Computed values

Formula & Symmetry & Theory & Remark & Energy of mixing from KCl and KBr in the Fm-3m structure [meV/atom] \\
\hline
tetragonal ordered KBr0.5Cl0.5 & P4/mmm & DFT (LDA) & doubtful: it includes the strain energy of another functional's geometry & 10.81 \\